DFT results

r2SCAN+U+rVV10 run on triclinic Cl4 Fe1 K1 in P1̄ finished: density = 2.32 g/cm³, energy above competing phases = 13 meV/atom
r2SCAN+rVV10 run on cubic Cs1 H1 in Pm3̄m finished: density = 4.17 g/cm³, energy above competing phases = -73 meV/atom, cohesive energy = 1.86 eV/atom [experiment: Cs1 H1 (Fm-3m): cohesive energy 82 kcal/mol; Cs1 H1 (cubic, Fm-3m): density 3.42 g/cm³ (298 K)]
r2SCAN meta-GGA run on tetragonal Hf1 Mg1 N2 in I4₁/amd finished: density = 8.59 g/cm³, energy above competing phases = -158 meV/atom, cohesive energy = 6.09 eV/atom
GGA-PBE run on Cs4BiCl in I41/a finished: density = 3.43 g/cm³, energy above competing phases = 44 meV/atom, cohesive energy = 2.00 eV/atom, states at Fermi level = 0.04 per eV per atom
r2SCAN+D4 run on monoclinic I2 N2 Nb1 Y1 in C2/m finished: density = 5.03 g/cm³
r2SCAN+U+rVV10 run on PbNiO3 in R3c finished: density = 8.91 g/cm³, energy above competing phases = -21 meV/atom
r2SCAN meta-GGA run on orthorhombic B1 Be1 Co1 in Pna2₁ finished: density = 5.67 g/cm³, cohesive energy = 5.02 eV/atom, states at Fermi level = 0.10 per eV per atom
r2SCAN meta-GGA run on orthorhombic Mg3 Rh1 in Cmcm finished: density = 3.95 g/cm³, energy above competing phases = 33 meV/atom, cohesive energy = 2.95 eV/atom, states at Fermi level = 0.32 per eV per atom
GGA-PBE run on tetragonal B4 Os1 Ta4 W1 in P4/m finished: density = 15.58 g/cm³, energy above competing phases = 24 meV/atom, cohesive energy = 8.08 eV/atom, states at Fermi level = 0.38 per eV per atom
r2SCAN+U run on monoclinic Cr1 Mn1 O4 in Pc finished: density = 4.63 g/cm³
r2SCAN+rVV10 run on monoclinic Na1 O6 Ti2 V1 in P2₁/m finished: density = 3.56 g/cm³, cohesive energy = 6.28 eV/atom
r2SCAN+rVV10 run on rhombohedral Ba1 F6 Te1 in R3̄m finished: density = 5.01 g/cm³, energy above competing phases = 103 meV/atom, cohesive energy = 4.22 eV/atom
r2SCAN+rVV10 run on tetragonal F3 Li1 Pb1 in P4mm finished: density = 7.64 g/cm³, energy above competing phases = 7 meV/atom, cohesive energy = 4.30 eV/atom
r2SCAN+rVV10 run on orthorhombic Cs3 S3 Sb1 in Cmc2₁ finished: density = 3.70 g/cm³, energy above competing phases = 82 meV/atom, cohesive energy = 3.16 eV/atom
GGA-PBE run on tetragonal Hf2 Ir2 Sn1 Te1 in I4̄2d finished: density = 12.79 g/cm³, energy above competing phases = -42 meV/atom, cohesive energy = 6.31 eV/atom
GGA-PBE run on orthorhombic Bi1 Pd5 Th4 in Immm finished: density = 11.40 g/cm³, energy above competing phases = 60 meV/atom, cohesive energy = 5.38 eV/atom, states at Fermi level = 0.76 per eV per atom
r2SCAN+rVV10 run on orthorhombic Co1 O3 Rb2 in Cmcm finished: density = 3.96 g/cm³, energy above competing phases = 32 meV/atom, cohesive energy = 4.01 eV/atom
r2SCAN+U run on tetragonal Cs2 F5 Mn1 in P4/mmm finished: density = 3.97 g/cm³, energy above competing phases = -28 meV/atom
r2SCAN meta-GGA run on monoclinic Bi4 Cd3 Hg1 in P2₁ finished: density = 8.86 g/cm³, energy above competing phases = 37 meV/atom, cohesive energy = 1.56 eV/atom, states at Fermi level = 0.082 per eV per atom
r2SCAN+rVV10 run on orthorhombic S8 Ta3 W1 in Imm2 finished: density = 7.16 g/cm³, states at Fermi level = 0.54 per eV per atom
GGA-PBE run on trigonal As1 Be1 Ca1 H1 in P3m1 finished: density = 3.54 g/cm³, energy above competing phases = -127 meV/atom, cohesive energy = 3.44 eV/atom
r2SCAN meta-GGA run on orthorhombic Ag1 Rb2 S4 Ta1 in Fddd finished: density = 4.03 g/cm³, energy above competing phases = -8 meV/atom, cohesive energy = 4.25 eV/atom
r2SCAN+rVV10 run on cubic Cs1 O3 V1 in Pm3̄m finished: density = 6.24 g/cm³, energy above competing phases = 602 meV/atom, cohesive energy = 4.84 eV/atom
r2SCAN meta-GGA run on Rb2TlAgBr6 in Fm-3m finished: density = 4.70 g/cm³, energy above competing phases = -2 meV/atom, cohesive energy = 2.61 eV/atom, states at Fermi level = 0.14 per eV per atom